DFT results

H_i in amorphous SnO2, no. of sampled sites that can trap electrons: 18, Fermi level position: CBM by DFT-HSE06 (remark: a learned potential made the glass; not checked against measurements) -> sites stable in the +1 charge state, as a share of all sites 100 %